We ran ωB97M(2)//PBE0-D3(BJ) on the gas-phase reaction RuCpEt(CO)2 + SiH4 → RuCpH(CO)2 + SiH3Et (remark: not checked against measurements) and found that its ΔH_rxn at 298 K is -55.8 kJ mol⁻¹.
We ran PBE0-D3(BJ)//ωB97X-D3(BJ) on the silyl-transfer reaction SiH3N(CH3)2 + SiH4 → Si2H6 + HN(CH3)2 in the gas phase (remark: not checked against measurements) and found that its ΔrH(298 K) is 35.8 kJ mol⁻¹.
We ran optB88-vdW//PBE0-D3(BJ) on the gas-phase reaction Hf(CH3O)(MeCp)2(CH3) → Hf(CH3O)(MeCp)2 + CH3 (remark: not checked against measurements) and found that its ΔrH(298 K) is 268.1 kJ mol⁻¹.
When the gas-phase reaction CH3CH2CH2CH3 → 2 C2H5 is calculated with ωB97M(2)//PBE0-D3(BJ), the ΔrH(298 K) is 373.6 kJ mol⁻¹.
We ran PW6B95-D3(BJ)//ωB97X-D3(BJ) on the vapor-phase oxidative addition (OA) step Ru(CH2CHCHCH2)(CO)2 + SiH2Cl2 → RuH(CH2CHCHCH2)(SiHCl2)(CO)2 (remark: the same calculation in ωB97M-V missed its lab check on transition metals' reaction enthalpies; a species has a lower, rearranged form; the path may end in a higher isomer of the product) and found that its ΔrH(298 K) is -110.7 kJ mol⁻¹.
We ran PBE0-D3(BJ) on the gas-phase reaction SiI3N(C(CH3)(NCH(CH3)2))(CH(CH3)2) → SiI3N(C(CH3)(NCH(CH3)2))(CHCH3) + CH3 (remark: not checked against measurements) and found that its ΔrH(298 K) is 309.4 kJ mol⁻¹ and its entropy of reaction at 298 K and 1 bar is 185 J/(mol K).
We ran CCSD(T)//PBE0-D3(BJ) on the gas-phase reaction Si(NMe2)3(OiPr) → Si(NMe2)3(OH) + propene (remark: not checked against measurements) and found that its ΔH_rxn at 298 K is 63.4 kJ mol⁻¹.
When the gas-phase formation of IrCl2I and HCl from IrCl3 and HI by protonolysis is calculated with ωB97M-V//ωB97X-D3(BJ) (remark: this method missed its lab check on transition metals' reaction enthalpies; strong spin-orbit coupling is left out), the ΔrH(298 K) is -51.8 kJ mol⁻¹, the reaction Gibbs energy ΔrG at 100 °C and 1 bar is -50.3 kJ mol⁻¹, the reaction Gibbs energy ΔrG at 200 °C and 1 bar is -49.8 kJ mol⁻¹, the reaction Gibbs energy ΔrG at 300 °C and 1 bar is -49.3 kJ mol⁻¹ and the reaction Gibbs energy ΔrG at 400 °C and 1 bar is -48.8 kJ mol⁻¹.
We ran ωB97M-V//PBE0-D3(BJ) on the gas-phase reaction Al(C2H5)2(MeCp) → Al(C2H5)(MeCp)(CH2) + CH3 (remark: not checked against measurements) and found that its ΔrH(298 K) is 346.5 kJ mol⁻¹.
We ran r²SCAN-D4//PBE0-D3(BJ) on the gas-phase reaction PH2Et → PH3 + C2H4 (remark: not checked against measurements) and found that its ΔH_rxn at 298 K is 106.5 kJ mol⁻¹.
We ran PW6B95-D3(BJ)//ωB97X-D3(BJ) on the reaction RhCl(PF3)2(g) + SiH3N(CH3)2(g) → Rh(N(CH3)2)(PF3)2(g) + SiH3Cl(g) (ligand exchange) (remark: not checked against measurements) and found that its ΔrH(298 K) is 24.6 kJ mol⁻¹.
When the gas-phase protolysis Ir(MeCp)(cod) + HCOOH → Ir(HCOO)(cod) + MeCpH (MeCpH: 1-methylcyclopentadiene, cod: 1,5-cyclooctadiene) is calculated with ωB97M-V//ωB97X-D3(BJ) (remark: this method missed its lab check on transition metals' reaction enthalpies), the ΔrH(298 K) is 92.9 kJ mol⁻¹, the reaction Gibbs energy ΔrG at 100 °C and 1 bar is 86.7 kJ mol⁻¹, the reaction Gibbs energy ΔrG at 200 °C and 1 bar is 84.9 kJ mol⁻¹, the reaction Gibbs energy ΔrG at 300 °C and 1 bar is 83.1 kJ mol⁻¹ and the reaction Gibbs energy ΔrG at 400 °C and 1 bar is 81.3 kJ mol⁻¹.
We ran PBE0-D3(BJ) on the gas-phase reaction SiBr2(CH3)2 → C2H6 + SiBr2 (remark: not checked against measurements) and found that its ΔrH(298 K) is 212.2 kJ mol⁻¹ and its entropy of reaction at 298 K and 1 bar is 151 J/(mol K).
When the gas-phase reaction AlH2(CH3CH(CH3)O) → AlH2(CH3CHO) + CH3 is calculated with ωB97M-V//PBE0-D3(BJ) (remark: not checked against measurements), the ΔrH(298 K) is 357.5 kJ mol⁻¹.
We ran PBE0-D3(BJ) on the gas-phase reaction GaF3 + H2O → GaF2(OH) + HF (remark: not checked against measurements) and found that its ΔH_rxn at 298 K is 13.3 kJ mol⁻¹ and its entropy of reaction at 298 K and 1 bar is 6 J/(mol K).
We ran PBE0-D3(BJ) on the gas-phase reaction Al(N(CH3)2)2(CH3O) → Al(N(CH3)2)(CH3N)(CH3O) + CH3 (remark: not checked against measurements) and found that its ΔrH(298 K) is 353.1 kJ mol⁻¹ and its entropy of reaction at 298 K and 1 bar is 189 J/(mol K).